First-principles data

Compound, System, Method, Remark, Areal density of contacts between oxygen in the film and molybdenum in the electrode [per nm²], Smallest interatomic separation between film-side O and electrode-side Mo [Å], Mean contact distance between the film's oxygen and the electrode's molybdenum atoms [Å], Areal density of contacts between zirconium in the film and molybdenum in the electrode [per nm²], Smallest interatomic separation between film-side Zr and electrode-side Mo [Å], Mean contact distance between the film's zirconium and the electrode's molybdenum atoms [Å]
a shorted capacitor of polar (Pca21) Hf0.5Zr0.5O2 (001) between Mo(110) electrodes, "8 cation planes thick, ordered alloy, bcc Mo strained to fit the film, abrupt single-domain model, polarization counted from cubic fluorite, with W in place of all the outermost cations and 1 O added for each outermost cation at its top interface, polarized toward the top interface, at the interface that the polarization points away from", r²SCAN+rVV10, not checked against measurements, 18.9, 2.07, 2.19, 13.9, 2.94, 3.41